Simulation summary

formula	space group	case	theory	remark	result
Ti4WV3C4	R3m	-	r2SCAN	-	DOS within ~0.4 eV of EF 0.771 states/eV per atom
Sn2PtSe6	P-31m	+0.75% biaxial strain in the (0001) plane	MN15-L	-	calculated band gap 1.1 eV
WN	P-62m	on the lattice of TaN	r2SCAN	-	mean NN distance 2.052 Å; average distance from the W site to its first coordination shell 2.140 Å
Ba2RuRhGe2	P-4m2	-	PBEsol	doubtful	ρab (phonon-limited, 300 K) 58.34 uOhm cm; phonon-limited resistivity along the c axis at room temperature 90.02 uOhm cm; electron-phonon interaction constant lambda 0.418; electronic mean free path at room temperature 3.868 nm